Calculated properties

1. Cd3S3SeZn (#160): PET-OMat-S (machine-learned potential) softest optical mode frequency at q = 0 (negative if unstable) 51.23 cm^-1, mean κ_lat (T = 300 K) 8.252 W/m·K, κ_lat ⊥ c at 300 K 7.888 W/m·K, lattice thermal conductivity κ_L along c at 300 K 8.979 W/m·K, average lattice thermal conductivity of the isotopically pure crystal at 300 K 8.440 W/m·K
2. Pt (#194): PBEsol softest optical mode frequency at q = 0 (negative if unstable) 25.01 cm^-1
3. chalcopyrite Sb2SiZn, ε_biax = +1% in the (100) plane, all other strains zero: r2SCAN softest optical mode frequency at q = 0 (negative if unstable) 61.67 cm^-1
4. As3GaIn3Sb (#25), using the In3GaP3Sb cell parameters: r2SCAN softest optical mode frequency at q = 0 (negative if unstable) 30.46 cm^-1
5. CsH2PtRb (#160): SevenNet-l3i5 (machine-learned potential) (remark: doubtful: it relaxed to a cell whose proportions differ from the given one's by over 8%) softest optical mode frequency at q = 0 (negative if unstable) 51.45 cm^-1
6. HfNa2O6Te (#148): PBEsol softest optical mode frequency at q = 0 (negative if unstable) 79.88 cm^-1
7. As4AuIn3 (#121): r2SCAN softest optical mode frequency at q = 0 (negative if unstable) 44.52 cm^-1
8. wurtzite GaP (P63mc), -1.5% biaxial strain in the (10-10) plane: PBEsol softest optical mode frequency at q = 0 (negative if unstable) 69.65 cm^-1
9. Hf3Sb (#221): LDA softest optical mode frequency at q = 0 (negative if unstable) 130.0 cm^-1
10. Ge5Si3 (#160), +1.2% axial strain in the [11-20] direction: r2SCAN softest optical mode frequency at q = 0 (negative if unstable) 62.26 cm^-1
11. PtSSe (#156): r2SCAN+D3(BJ) softest optical mode frequency at q = 0 (negative if unstable) 23.42 cm^-1
12. Ba4BrI4P (#12), -0.8% biaxial strain parallel to (100): PBEsol softest optical mode frequency at q = 0 (negative if unstable) 15.87 cm^-1, ⟨ε_∞⟩ 4.351, directionally averaged long-wavelength refractive index 2.086
13. CuNiSn4 (#166): PBEsol softest optical mode frequency at q = 0 (negative if unstable) 67.72 cm^-1
14. Ti2WCu (Fm-3m): PET-OMat-S (machine-learned potential) softest optical mode frequency at q = 0 (negative if unstable) 162.5 cm^-1
15. O8Sc4Ti (#12), ε_biax = +1.5% in the (010) plane, all other strains zero: PBEsol softest optical mode frequency at q = 0 (negative if unstable) -198.4 cm^-1, ⟨ε_∞⟩ 4.831, directionally averaged long-wavelength refractive index 2.198
16. W2Nb2CN (P3m1): PBEsol softest optical mode frequency at q = 0 (negative if unstable) 70.59 cm^-1